RbTl2InCl6 (R-3)
functional: r2SCAN+rVV10 shifted to the HSE06 gap
onset of direct absorption at 1 per μm: 5.06 eV
computed onset above band gap: 0.24 eV
onset of direct absorption at 10 per μm: 5.17 eV
direct absorption at 589 nm: 0.00 per μm
efficiency of an ideal solar cell 0.5 μm thick by direct absorption: 0.0 %

Sr2ZnGa (P21/m)
functional: DFT (r2SCAN)
mean Bader basin volume (Sr): 24.0 Å³
mean Bader basin volume (Zn): 35.1 Å³
mean Bader basin volume (Ga): 41.1 Å³

Y3Rh2B2N3 (I4/mmm)
functional: DFT (r2SCAN)
remark: metallic, and in good metals electrons carry most of the heat
bulk over shear modulus: 1.93
longitudinal sound speed: 6.95 km/s
transverse sound speed: 3.85 km/s
mean sound speed: 4.29 km/s
Debye temperature: 541 K
minimum lattice thermal conductivity: 1.5 W/(m K)

Ag2PbInF8 (P-1)
functional: DFT (r2SCAN)
field gradient Vzz (Ag): -8.77 ×10²¹ V/m²
field gradient's asymmetry (Ag): 0.95
field gradient Vzz (Pb): 9.51 ×10²¹ V/m²
field gradient's asymmetry (Pb): 0.36
field gradient Vzz (In): 11.9 ×10²¹ V/m²
field gradient's asymmetry (In): 0.22

Sc2Ir5GeB2 (P4/mbm)
functional: DFT (r2SCAN)
wavelength (dip in reflectance): 670 nm
reflectance (dip in reflectance): 44 %

CsCaI2Cl (P4/mmm)
functional: r2SCAN+rVV10
electron mass (in the ab plane): 0.42 m_e
electron mass (along c): 2.3 m_e

BaMg3GeN4 (Cm)
functional: DFT (r2SCAN)
quadrupole coupling size (Ge): 49.4 MHz
highest NQR line (Ge): 8.23 MHz

IrSbTe (Pca21)
functional: DFT (r2SCAN)
formation energy: -0.48 eV per atom